Computed values

monoclinic ordered W0.5Mo0.5Te2 (Cm, #8) by DFT-PBE (remark: doubtful: it includes the strain energy of another functional's geometry) → E_f -0.1 eV per atom
orthorhombic ordered NbAs0.5P0.5 (100) surface (Imm2, #44), 10.1 Å thick by PW91 (remark: doubtful: it includes the strain energy of another functional's geometry) → E_surf 2.4 J m-2
orthorhombic Ni3Pd2 (Immm, #71) by MEAM (force field) → compression modulus 186 GPa
rhombohedral SnBi2ZnO6 (R3, #146) by DFT (LDA) → theoretical largest eigenvalue gap in the neighborhood of the Fermi level 2.992 eV, theoretical HOMO-LUMO energy gap ΔEHL 2.992 eV
2H-AgInO2 (P63/mmc), Pb substituting for In, 1 in 8 by DFT-PBE → substitution energy 1.8 eV
monoclinic W2TiTa (P2/m, #10), Bi-on-W substitution, 6.25% Bi doping by DFT-PBEsol → unit-cell edge length a 2.787 angstrom, lattice parameter b 4.490 angstrom, length of lattice vector c 5.299 angstrom, average distance from the dopant site to its 14 nearest neighbors 3.019 angstrom, change in cell volume per atom 1.576 %
orthorhombic ordered AgCl0.6Br0.4 (100) surface (Immm, #71), 7.8 Å thick by DFT (LDA) → CBM depth below vacuum 5.1 eV
trigonal Al3AsSb2 (P3m1, #156) by PBEsol+D3(BJ) → theoretical HOMO-LUMO energy gap ΔEHL 0.112 eV
trigonal ordered ZnS0.75Se0.25 (11-20) surface (P3m1, #156), 5.7 Å thick by PET-OMAD-S (machine-learned potential) → E_surf 0.4 J m-2
trigonal SnC (P3m1, #156) by DFT-PBEsol → theoretical largest eigenvalue gap in the neighborhood of the Fermi level 0.844 eV, theoretical HOMO-LUMO energy gap ΔEHL 0.844 eV
rhombohedral ordered GaSe0.5S0.5 (R3m, #160), two-dimensional (2D) nanosheet, 3-layer by PBE+D3(BJ) (remark: doubtful) → CBM depth below vacuum 4.5 eV
rhombohedral ordered In0.5Al0.5N (11-20) surface (R3m, #160), 9.9 Å thick by HSE06@PBE → CBM depth below vacuum 4.0 eV
rhombohedral ordered Hg0.5Zn0.5Te (11-20) surface (R3m, #160), 6.7 Å thick by PBE+D3 → theoretical Eg (direct) 1.109 eV
hexagonal NbZrN2 (11-20) surface (P-6m2, #187), 7.7 Å thick by DFT-PBE → mean nearest-neighbour distance 2.129 angstrom, z_max − z_min of the slab's atomic positions 6.166 angstrom, shortest interatomic distance 2.021 angstrom
monoclinic ordered Ga0.2Al0.8P (Cm, #8), Si-on-P substitution (site 3 of 5), 1 of 15 replaced by DFT-r2SCAN (remark: doubtful: it includes the strain energy of another functional's geometry) → substitution energy 2.8 eV
trigonal SnMg2S3 (10-10) surface (P-3m1, #164), 16.4 Å thick by HSE06@PBE → theoretical band-gap energy 1.5 eV
tetragonal Al2CuNi (P4/mmm, #123) by DFT-PBE (remark: doubtful: it includes the strain energy of another functional's geometry) → E_f -0.4 eV per atom
rhombohedral Cr2F3Cl3 (R3, #146) by rev-vdW-DF2 → E_f -1.9 eV per atom
HfO2 (Pca21), (010) surface, 10.1 Å film by DFT (LDA) → E_vac − E_VBM 7.5 eV
orthorhombic VTa (100) surface (Cmmm, #65), 9.6 Å thick by DFT-PBE → mean nearest-neighbour distance 2.634 angstrom, z_max − z_min of the slab's atomic positions 7.812 angstrom, shortest interatomic distance 2.558 angstrom
trigonal ordered Sc0.5Al0.5N (11-20) surface (P3m1, #156), 5.0 Å thick by PET-OMat-S (machine-learned potential) → E_surf 1.5 J m-2
rhombohedral NaNCO (R3m, #160), neutral N vacancy defect, 32-site supercell by PBEsol+D3(BJ) → net spin magnetization integrated over the cell 1 μB, largest atomic spin magnetic moment 0.633 μB
LiGaS2 (Pmn21) by DFT-PBEsol → unit-cell edge length a 3.803 angstrom, lattice parameter b 7.950 angstrom, length of lattice vector c 5.362 angstrom, ρ_calc 2.884 g/cm3, mean nearest-neighbour distance 2.261 angstrom, shortest interatomic distance 2.180 angstrom; vs experiment: LiGaS2 (Pna21): density 2.94 g/cm³ (calculated X-ray density)
monoclinic BiSbSe2Te (P2/m, #10), two-dimensional (2D) nanosheet, 1 monolayer by PBE+D3(BJ) → cleaving energy 0.4 J m-2
CuAl, (110) slab, thickness ≈ 8 Å, Ni substituted for the outermost Al by DFT-PBE → work function Φ 4.6 eV
TiSn2Se6 (R-3), neutral Ti-on-Sn antisite, 36-atom cell, from the pure elements by PET-OMat-S (machine-learned potential) (remark: doubtful: it includes the strain energy of another functional's geometry) → ΔEf -2.4 eV
rhombohedral BiAlSc2O6 (R3, #146) by DFT-PBEsol → static relative permittivity 26
monoclinic Sn3ZrS8 (P2/m, #10) by DFT (LDA) → directional harmonic mean hole mass ⟨1/mh*⟩⁻¹ 0.415 m₀
monoclinic ordered ZnS0.6Te0.4 (100) surface (C2, #5), 13.4 Å thick by DFT-r2SCAN → E_vac − E_VBM 5.7 eV
AuCu3-type YSn3 (Pm-3m), (111) surface, 8.0 Å film by DFT-PBEsol (remark: doubtful) → density of states N(E) averaged over approximately EF ± 0.2 eV 0.502 states/eV per atom
orthorhombic W3GeSi5 (Fmm2, #42), In-on-Si substitution (next to 3 Ge, 2 Si and 5 W), 1 of 15 replaced by DFT-PBE → density of states N(E) averaged over approximately EF ± 0.4 eV 0.188 states/eV per atom
monoclinic Ti2ZrHfO8 (P2, #3) by SCAN → theoretical band-gap energy 3.2 eV